[HSE06 hybrid DFT] Al3GaO6 (R-3), nitrogen-for-oxygen substitution, 18f site at (0.01, 0.71, 0.37) (remark: further charges may be stable): trap level Et − Ev (2+/3+) = 1.11 eV, trap depth Ec − Et (2+/3+) = 5.77 eV, trap level Et − Ev (0/2+) = 1.33 eV, trap depth Ec − Et (0/2+) = 5.56 eV, trap level Et − Ev (-/0) = 2.60 eV, trap depth Ec − Et (-/0) = 4.28 eV